CuNi4Se8 (001) surface (F-43m), 9.9 Å film | r2SCAN+rVV10 | DOS within ~0.2 eV of EF 0.494 states/eV per atom
Ga2Mo2C (P6_3/mmc), Ge_Ga defect, 1 in 16 | rev-vdW-DF2 | DOS within ~0.4 eV of EF 0.430 states/eV per atom
Sr3Mg2Au3Sn (Amm2), (010) surface, 6.7 Å film | N12 | calculated bandgap energy 0.0 eV
SnBa4Te3S12 (Pm) | r2SCAN meta-GGA (remark: doubtful: it includes the strain energy of another functional's geometry) | heat of formation -1.1 eV atom⁻¹
Pd3PtSe8 (C2/m), Pt_i^{×} defect, 36-atom cell, from the pure elements | r2SCAN+rVV10 | E_f 0.3 eV
Au3Ag8 (C2/m), (100) surface, 4.4 Å film | AM05 (remark: doubtful: it includes the strain energy of another functional's geometry) | surface energy per unit area 1.3 J/m^2
Nb6Si5 (C2/c), Va_Nb^{×} defect (5-fold site), 44-atom cell | r2SCAN+rVV10 | DOS within ~0.4 eV of EF 0.492 states/eV per atom
NbW (P4/nmm), (001) surface, 19.4 Å film | DFT (PBEsol) | work function 4.0 eV
Zr2MnIn2S6 (C2/m) | DFT (PBEsol) (remark: not the ground state) | average volume per atom 23 Å3/atom
MoTa2 (110) surface (I4/mmm), 11.3 Å film | HSE06 hybrid DFT | work function 4.8 eV
Co8Si (I4/mmm) | r2SCAN meta-GGA | lattice parameter a 7.461 Å | cell length c 3.514 Å
SnZn2Au8 (C2/m) | DFT (PBEsol) | average volume per atom 17 Å3/atom